DFT results

At the GGA-PBEsol level, V3Cr in C2/m shows an atomic volume of 12.4 Å³ per atom. At the LDA level, neutral B at an interstitial site in CuRu4Ta3 in Pmmm (32-atom cell) shows a DOS within ~0.4 eV of EF of 0.571 states/eV per atom.